Calculated properties

Within HSE06 with spin–orbit coupling, conduction-band electrons in trigonal BaTiV$_{2}$O$_{8}$ (barium titanium vanadium oxide) (P-3m1) is found to have a peak τ-scaled power factor σS²/τ at room temperature of 11 ×10¹⁰ W/(m K² s), a peak τ-scaled power factor σS²/τ at 600 K of 26 ×10¹⁰ W/(m K² s) and a peak τ-scaled power factor σS²/τ at 900 K of 36 ×10¹⁰ W/(m K² s).
Within DFT (r2SCAN), B1 sodium fluoride is found to have a closest Na–F contact distance of 2.30 Å.
rhombohedral SnP$_{2}$Se$_{3}$S$_{3}$ (R3) (for T = 600 K) was studied in r²SCAN+rVV10, where its lattice contribution to the thermal conductivity equals 1.6 W/m-K, its isotope-pure lattice thermal conductivity (LTC) equals 1.6 W/m-K, its κ$_{L}$ at 100 nm grain size equals 1.2 W/m-K, its lattice contribution to the thermal diffusivity equals 0.99 mm²/s, its constant-volume volumetric heat capacity ρc_v equals 1.63 MJ/(m³ K) and its heat-capacity-weighted anharmonic linewidth (% of frequency) equals 3.4.
Within DFT (r2SCAN), wurtzite-derived Zn$_{3}$MoN$_{4}$ is found to have a one-dimensional rms displacement of Zn atoms at 298 K of 0.079 Å, a one-dimensional rms displacement of Mo atoms at 298 K of 0.058 Å and a one-dimensional rms displacement of N atoms at 298 K of 0.074 Å.
trigonal Se (P3121) (at 600 K) was studied in r²SCAN+rVV10, where its third-order anharmonic force in classically sampled thermal configurations as a percent of the harmonic force equals 28, its percent 4-phonon contribution to τ⁻¹ of heat-carrying phonons equals 17 and its coherence contribution to lattice thermal conductivity in percent equals 7.
Within r²SCAN with spin–orbit coupling, conduction-band electrons in hexagonal Bi$_{2}$Ge$_{3}$O$_{9}$ (P6$_{3}$/m) is found to have a Seebeck coefficient α for a doping density of 1e+18/cm³ at room temperature of -538 μV K⁻¹, a Seebeck coefficient α for a doping density of 1e+19/cm³ at room temperature of -342 μV K⁻¹, a Seebeck coefficient α for a doping density of 1e+20/cm³ at room temperature of -170 μV K⁻¹ and a Seebeck coefficient α for a doping density of 1e+21/cm³ at room temperature of -62 μV K⁻¹.
hexagonal Na-Ba-Bi compound NaBaBi (P-62m) was studied in HSE06 with spin–orbit coupling, where its σ$_{aa}$/τ at zero doping and T = 300 K equals 7.1e-05 ×10¹⁸ per Ω m s, its σ$_{aa}$/τ at zero doping and T = 600 K equals 0.022 ×10¹⁸ per Ω m s, its σ$_{aa}$/τ at zero doping and T = 900 K equals 0.19 ×10¹⁸ per Ω m s, its σ$_{cc}$/τ at zero doping and T = 300 K equals 7.7e-05 ×10¹⁸ per Ω m s, its σ$_{cc}$/τ at zero doping and T = 600 K equals 0.020 ×10¹⁸ per Ω m s and its σ$_{cc}$/τ at zero doping and T = 900 K equals 0.18 ×10¹⁸ per Ω m s.
Within r²SCAN+rVV10 and r²SCAN, monoclinic Li$_{2}$In$_{2}$GeSe$_{6}$ (Cc) (remark: signs depend on the cell's orientation) is found to have a piezoelectric constant d31 of 1.1 pC/N, a piezoelectric constant d32 of 2.8 pC/N, a piezoelectric constant d33 of -4.8 pC/N and a piezoelectric constant d35 of -1.4 pC/N.